[DFT-PBEsol] SnGe3Si2N8 in Pm, Ga substituting for Si (site 1 of 2), 1 in 4: a = 8.054 Å, lattice parameter b = 3.098 Å, cell parameter along the c axis = 8.152 Å, average bond length at the dopant site (4 nearest neighbors) = 1.900 Å, relative variation of the volume per atom = 2.180 %
[DFT-PBE] BiSbSeTe2, sheet: a = 4.274 Å, lattice parameter b = 7.426 Å, z_max − z_min of the atomic positions = 7.201 Å
[PET-OMat-S (machine-learned potential)] Zn6S5Te in Cm, In substituting for Zn (site 5 of 6), 1 in 12: substitution energy = 1.20 eV
[BLYP+D3] In3Ga2AlN6 in Cm, Hg substituting for Ga (site 1 of 2), 1 in 6 (remark: doubtful: a missing or small moment may come from starting with too little spin, or none): net μ_spin per cell = 0.000 Bohr magnetons, largest local magnetic moment (spin contribution) = 0.000 Bohr magnetons
[MEAM (force field)] monoclinic MgAl₅ in C2/m, monoclinic: volume per atom = 17.6 A^3/atom
[DFT (LDA)] cubic MnSe₂ in Pa3̄, cubic, (0 0 1) surface plane, 5.8 Å film (remark: not the ground state; doubtful: it includes the strain energy of another functional's geometry): surface energy per unit area = 0.82 J/m2
[DFT-PBE] In2AlP2Sb in I4mm, (100) surface, 3.7 Å film: work function Φ = 3.67 eV
[DFT-PBEsol] monoclinic SiGeN₂O in P2₁, monoclinic, substitutional antimony on the germanium site, 1 in 6 (remark: doubtful: it includes the strain energy of another functional's geometry): substitution energy = 3.34 eV